[DFT (r2SCAN)] tetragonal ScCo2IrB [P4/mmm]: size of the Co NMR quadrupolar coupling CQ = 54.8 MHz, highest Co NQR frequency = 11.7 MHz, B-site Vzz = -0.34 ×10²¹ V/m², boron electric field gradient (EFG) asymmetry parameter = 0.00, size of the B NMR quadrupolar coupling CQ = 0.333 MHz, highest B NQR frequency = 0.166 MHz
[DFT (r2SCAN)] LaMgFe4 [F-43m]: magnetic moment on the lanthanum atom = -0.32 μB, magnetic moment on the magnesium atom = -0.18 μB, magnetic moment on the iron atom = 2.68 μB
[DFT (r2SCAN)] monoclinic PbGe(PO4)2 [C2/c]: elastic shear modulus = 49.7 GPa, modulus of elasticity in tension = 123 GPa, Poisson ratio (ν) = 0.24, D_calc = 5.16 g/cm^3, bulk modulus (K) = 69.6 GPa, Ranganathan–Ostoja-Starzewski anisotropy index = 0.88
[hybrid DFT (HSE06)] GdYH2Br4 [P-6m2]: calculated band-gap energy = 4.6 eV
[DFT (r2SCAN)] monoclinic BaPtSn [C2/m]: volume = 29 Å^3/atom
[DFT (r2SCAN)] orthorhombic YRh2Pd3 [Cmmm]: volume-specific absorption cross-section σ_abs/V of a small sphere in H₂O (400–700 nm) = 15 μm²/μm³, volume-specific absorption cross-section σ_abs/V of a small sphere in H₂O (700–1350 nm) = 3.8 μm²/μm³
[r2SCAN+rVV10] PuI3Br [Imma]: mean Bader effective charge QB of Pu = 1.86 e, mean Bader effective charge QB of I = -0.43 e, mean Bader effective charge QB of Br = -0.59 e
[DFT (r2SCAN)] orthorhombic Sc2SiP [Cmcm]: volume-specific absorption cross-section σ_abs/V of a small sphere in H₂O (400–700 nm) = 12 μm²/μm³, volume-specific absorption cross-section σ_abs/V of a small sphere in H₂O (700–1350 nm) = 5.7 μm²/μm³
[r2SCAN+rVV10 shifted to the HSE06 gap] rhombohedral K4CaBr6 [R-3c]: energy at which direct absorption first reaches 1 per micrometre = 5.64 eV, calculated onset energy in excess of the band gap Eg = 0.06 eV, energy at which direct absorption first reaches 10 per micrometre = 6.40 eV, coefficient of direct absorption for 589 nm light = 0.00 per μm, ideal solar cell efficiency for a 0.5 μm thick absorber with direct absorption only = 0.0 %
[DFT (r2SCAN)] Cs2SnH4F10 [P21/c]: calculated band-gap energy = 6.8 eV
[DFT (r2SCAN)] orthorhombic SrMgAl [Imma]: imaginary part of the interband dielectric function at 3 eV = 7.8, imaginary part of the interband dielectric function at 5 eV = 3.1
[DFT (r2SCAN)] orthorhombic Sc6RhIr5 [Cmmm]: bare conduction-electron plasma energy Ep = 3.40 eV, minimum Drude plasma frequency over polarization directions = 3.31 eV, lowest-energy plasmon = 11.56 eV, plasmonic figure of merit −ε′/ε″ at 633 nm = 0.78, solar absorptivity of the opaque material = 38 %, visible light transmission (VLT) through a 10 nm film = 43 %
[DFT (r2SCAN)] monoclinic Sr4Pd2Ag3 [C2/m]: bare conduction-electron plasma energy Ep = 3.13 eV, minimum Drude plasma frequency over polarization directions = 2.07 eV, lowest-energy plasmon = 7.67 eV, plasmonic figure of merit −ε′/ε″ at 633 nm = 0.87, solar absorptivity of the opaque material = 39 %, visible light transmission (VLT) through a 10 nm film = 50 %
[DFT (r2SCAN)] La2Au4GaSn3 [P-4m2]: mean Bader effective charge QB of La = 1.61 e, mean Bader effective charge QB of Au = -1.09 e, mean Bader effective charge QB of Ga = 0.28 e, mean Bader effective charge QB of Sn = 0.29 e
[DFT (r2SCAN)] tetragonal ordered MnCoIrGa0.5Al0.5 [P-4m2]: volume = 13 Å^3/atom
[DFT (r2SCAN)] monoclinic Sc6ZnP2S3 [C2/m]: imaginary part of the interband dielectric function at 3 eV = 6.8, imaginary part of the interband dielectric function at 5 eV = 7.2